DFT results

According to HSE, rutile NiF2 (+1.6% biaxial strain in the (001) plane, other dimensions held) has a calculated minimum direct band gap of 5.929 eV and a largest local magnetic moment (spin contribution) of 1.786 μB. Experimentally, unstrained NiF2 (P42/mnm) has a band gap of 9.0 eV. Experimentally, unstrained NiF2 (rutile, P42/mnm) has an ordered moment of 2 μB (for Ni).
According to rSCAN, ordered W0.5Mo0.5Si2 (space group No. 65) (+1.5% biaxial strain in the (100) plane) has a density of states within about 0.2 eV of the Fermi energy of 0.071 states/eV per atom.
According to GGA-PBEsol, 4H-Ge (+4.5% biaxial strain in the (0001) plane) has a relative change in the (0001) interplanar spacing of -1.456 %.
According to GGA-PBE, Nb3W4 (space group No. 8) (+4.5% shear strain between [010] and [001]) has a ΔE vs. the undeformed cell of 11.47 meV/atom and a τ of 4.786 GPa.
At the LDA+SOC level, ZnAl2GeO6 (space group No. 187) shows a density of states within about 0.2 eV of the Fermi energy of 0.073 states/eV per atom.
According to r²SCAN, Cr4MnFeB4 (space group P4/m) (remark: doubtful: it includes the strain energy of another functional's geometry) has a ΔHf of -0.30 eV atom⁻¹.
According to GGA-PBEsol, VNb2CN2 (space group No. 5) (remark: doubtful) has a directionally averaged bare plasma frequency of 3.729 eV.
According to PET-OMat-S (machine-learned potential), Nb4CN3 (space group No. 221) has an arithmetic mean of the Voigt and Reuss shear moduli of 112.9 GPa, a VRH-averaged elastic modulus E of 297.9 GPa, a c11 of 567.8 GPa, a c12 of 129.0 GPa, a c44 of 69.87 GPa and a Hill-averaged Poisson ratio of 0.320.
According to GGA-PBEsol, a sheet of ordered W0.5Mo0.5S2 (-0.75% uniaxial strain in its plane, at right angles to a shortest lattice vector) has a lattice constant a of 3.149 angstrom, a lattice parameter b of 5.405 angstrom, a nearest-neighbor distance averaged over all atoms of 2.389 angstrom, a vertical height h between the lowest and highest atoms of 3.133 angstrom, a minimum first-shell coordination distance d_min of W of 2.386 angstrom and a maximum first-shell W–neighbour separation r_max of 2.397 angstrom.
At the GGA-PBEsol level, Mn2Cu2GeSb (space group No. 25) (-1% biaxial strain in the (100) plane) shows a volume per atom of 14.5 Å^3/atom.
At the GGA-PBEsol level, rock-salt MgO (-0.8% biaxial strain in the (111) plane) shows a calculated bandgap energy of 4.71 eV. As measured, unstrained MgO (rocksalt, Fm-3m) has a band gap of 7.5 eV (direct).
According to r²SCAN, In3PAs2 (space group No. 25) has a mh* (harmonic average over directions) of 0.077 m_0.
At the PET-MAD-S 1.6 (machine-learned potential) level, rutile-type RuO2 (-1% uniaxial strain along [001]) shows a lowest optical phonon frequency at Γ (imaginary shown as negative) of 165.6 1/cm.
According to PET-OMat-S (machine-learned potential), Ga2AlSb3 (space group Pm) (+1% uniaxial strain along [001]) has a ΔE vs. the undeformed cell of 0.811 meV/atom and an applied uniaxial stress (σ > 0 for tension) of 0.870 GPa.
At the PET-OMat-S (machine-learned potential) level, GeTi2VO8 (space group No. 35) shows a lowest optical phonon frequency at Γ (imaginary shown as negative) of -122.0 1/cm.
At the GGA-PBEsol level, Cd3SeTe2 (space group Imm2) (+0.75% biaxial strain in the (001) plane) shows a maximum first-shell Se–neighbour separation r_max of 2.677 angstrom and a relative change in the (001) interplanar spacing of -1.065 %.